## Rh2CoSn [I4/mmm]
r2SCAN results
vib. free energy (50 K): 29 meV/atom
vib. free energy (100 K): 25 meV/atom
vib. free energy (200 K): 6 meV/atom
vib. free energy (298 K): -24 meV/atom
vib. free energy (600 K): -160 meV/atom
vib. free energy (1000 K): -399 meV/atom

## monoclinic BaSb<sub>3</sub> [C2/m]
r2SCAN+rVV10 results
vib. free energy (50 K): 16 meV/atom
vib. free energy (100 K): 8 meV/atom
vib. free energy (200 K): -24 meV/atom
vib. free energy (298 K): -67 meV/atom
vib. free energy (600 K): -245 meV/atom
vib. free energy (1000 K): -541 meV/atom

## triclinic CaCuIrO<sub>5</sub> [P1]
r2SCAN results
vib. free energy (50 K): 63 meV/atom
vib. free energy (100 K): 61 meV/atom
vib. free energy (200 K): 51 meV/atom
vib. free energy (298 K): 33 meV/atom
vib. free energy (600 K): -59 meV/atom
vib. free energy (1000 K): -236 meV/atom

## rhombohedral Na<sub>4</sub>Zr<sub>2</sub>Si<sub>3</sub>O<sub>12</sub> [R-3c]
r2SCAN results
vib. free energy (50 K): 74 meV/atom
vib. free energy (100 K): 72 meV/atom
vib. free energy (200 K): 62 meV/atom
vib. free energy (298 K): 44 meV/atom
vib. free energy (600 K): -45 meV/atom
vib. free energy (1000 K): -217 meV/atom

## monoclinic NaVSi<sub>2</sub>O<sub>6</sub> [C2/c]
r2SCAN+U results
vib. free energy (50 K): 89 meV/atom
vib. free energy (100 K): 88 meV/atom
vib. free energy (200 K): 82 meV/atom
vib. free energy (298 K): 70 meV/atom
vib. free energy (600 K): 2 meV/atom
vib. free energy (1000 K): -141 meV/atom

## tetragonal YZnAsO [P4/nmm]
r2SCAN results
vib. free energy (50 K): 40 meV/atom
vib. free energy (100 K): 37 meV/atom
vib. free energy (200 K): 20 meV/atom
vib. free energy (298 K): -6 meV/atom
vib. free energy (600 K): -129 meV/atom
vib. free energy (1000 K): -349 meV/atom

## AgBF4 [Pnma]
r2SCAN results
vib. free energy (50 K): 72 meV/atom
vib. free energy (100 K): 67 meV/atom
vib. free energy (200 K): 51 meV/atom
vib. free energy (298 K): 26 meV/atom
vib. free energy (600 K): -83 meV/atom
vib. free energy (1000 K): -281 meV/atom

## tetragonal SnBaF4
r2SCAN+rVV10 results
vib. free energy (50 K): 36 meV/atom
vib. free energy (100 K): 32 meV/atom
vib. free energy (200 K): 13 meV/atom
vib. free energy (298 K): -16 meV/atom
vib. free energy (600 K): -145 meV/atom
vib. free energy (1000 K): -376 meV/atom

## rhombohedral CrMoF<sub>6</sub> [R-3]
r2SCAN+U results
vib. free energy (50 K): 58 meV/atom
vib. free energy (100 K): 56 meV/atom
vib. free energy (200 K): 46 meV/atom
vib. free energy (298 K): 28 meV/atom
vib. free energy (600 K): -65 meV/atom
vib. free energy (1000 K): -246 meV/atom

## Na2HfSi2O7 [P-1]
r2SCAN results
vib. free energy (50 K): 79 meV/atom
vib. free energy (100 K): 78 meV/atom
vib. free energy (200 K): 69 meV/atom
vib. free energy (298 K): 53 meV/atom
vib. free energy (600 K): -29 meV/atom
vib. free energy (1000 K): -192 meV/atom

## PtGeTe [P213]
r2SCAN results
vib. free energy (50 K): 28 meV/atom
vib. free energy (100 K): 24 meV/atom
vib. free energy (200 K): 5 meV/atom
vib. free energy (298 K): -26 meV/atom
vib. free energy (600 K): -164 meV/atom
vib. free energy (1000 K): -406 meV/atom

## hexagonal CrMoSe<sub>4</sub> [P-6m2]
r2SCAN+rVV10 results
vib. free energy (50 K): 36 meV/atom
vib. free energy (100 K): 33 meV/atom
vib. free energy (200 K): 17 meV/atom
vib. free energy (298 K): -10 meV/atom
vib. free energy (600 K): -133 meV/atom
vib. free energy (1000 K): -355 meV/atom

## post-perovskite MgGeO<sub>3</sub>
r2SCAN results
vib. free energy (50 K): 76 meV/atom
vib. free energy (100 K): 75 meV/atom
vib. free energy (200 K): 68 meV/atom
vib. free energy (298 K): 56 meV/atom
vib. free energy (600 K): -17 meV/atom
vib. free energy (1000 K): -168 meV/atom

## Ruddlesden–Popper Nd<sub>2</sub>Ti<sub>2</sub>O<sub>5</sub>S<sub>2</sub>
r2SCAN results
vib. free energy (50 K): 56 meV/atom
vib. free energy (100 K): 55 meV/atom
vib. free energy (200 K): 44 meV/atom
vib. free energy (298 K): 25 meV/atom
vib. free energy (600 K): -71 meV/atom
vib. free energy (1000 K): -255 meV/atom

## triclinic AgCu<sub>2</sub>SiF<sub>8</sub> [P-1]
r2SCAN results
vib. free energy (50 K): 54 meV/atom
vib. free energy (100 K): 50 meV/atom
vib. free energy (200 K): 35 meV/atom
vib. free energy (298 K): 12 meV/atom
vib. free energy (600 K): -98 meV/atom
vib. free energy (1000 K): -300 meV/atom

## LuN [Fm-3m]
r2SCAN results
vib. free energy (50 K): 54 meV/atom
vib. free energy (100 K): 52 meV/atom
vib. free energy (200 K): 40 meV/atom
vib. free energy (298 K): 19 meV/atom
vib. free energy (600 K): -82 meV/atom
vib. free energy (1000 K): -272 meV/atom

## monoclinic Li<sub>2</sub>Ag<sub>3</sub>PuO<sub>6</sub> [C2/m]
r2SCAN results
vib. free energy (50 K): 54 meV/atom
vib. free energy (100 K): 51 meV/atom
vib. free energy (200 K): 38 meV/atom
vib. free energy (298 K): 17 meV/atom
vib. free energy (600 K): -88 meV/atom
vib. free energy (1000 K): -283 meV/atom

## orthorhombic Ag<sub>2</sub>SnSe<sub>2</sub>S [Cmc2<sub>1</sub>]
r2SCAN+rVV10 results
vib. free energy (50 K): 22 meV/atom
vib. free energy (100 K): 14 meV/atom
vib. free energy (200 K): -15 meV/atom
vib. free energy (298 K): -56 meV/atom
vib. free energy (600 K): -224 meV/atom
vib. free energy (1000 K): -506 meV/atom

## Hg2OI [C2/c]
r2SCAN+rVV10 results
vib. free energy (50 K): 26 meV/atom
vib. free energy (100 K): 16 meV/atom
vib. free energy (200 K): -16 meV/atom
vib. free energy (298 K): -58 meV/atom
vib. free energy (600 K): -231 meV/atom
vib. free energy (1000 K): -519 meV/atom

## orthorhombic SrEr<sub>2</sub>O<sub>4</sub> [Pnma]
r2SCAN results
vib. free energy (50 K): 52 meV/atom
vib. free energy (100 K): 50 meV/atom
vib. free energy (200 K): 38 meV/atom
vib. free energy (298 K): 18 meV/atom
vib. free energy (600 K): -84 meV/atom
vib. free energy (1000 K): -276 meV/atom

## rhombohedral YNi<sub>2</sub>SbO<sub>6</sub> [R3]
r2SCAN+U results
vib. free energy (50 K): 66 meV/atom
vib. free energy (100 K): 65 meV/atom
vib. free energy (200 K): 57 meV/atom
vib. free energy (298 K): 42 meV/atom
vib. free energy (600 K): -42 meV/atom
vib. free energy (1000 K): -207 meV/atom

## atacamite (Cu<sub>2</sub>(OH)<sub>3</sub>Cl)
r2SCAN results
vib. free energy (50 K): 141 meV/atom
vib. free energy (100 K): 140 meV/atom
vib. free energy (200 K): 131 meV/atom
vib. free energy (298 K): 117 meV/atom
vib. free energy (600 K): 42 meV/atom
vib. free energy (1000 K): -104 meV/atom

## pentahydrite (MgSO<sub>4</sub>·5H<sub>2</sub>O)
r2SCAN+rVV10 results
vib. free energy (50 K): 194 meV/atom
vib. free energy (100 K): 193 meV/atom
vib. free energy (200 K): 187 meV/atom
vib. free energy (298 K): 176 meV/atom
vib. free energy (600 K): 119 meV/atom
vib. free energy (1000 K): 1 meV/atom

## hexagonal Ca<sub>3</sub>BN<sub>3</sub> [P6<sub>3</sub>/m]
r2SCAN results
vib. free energy (50 K): 75 meV/atom
vib. free energy (100 K): 74 meV/atom
vib. free energy (200 K): 67 meV/atom
vib. free energy (298 K): 53 meV/atom
vib. free energy (600 K): -25 meV/atom
vib. free energy (1000 K): -182 meV/atom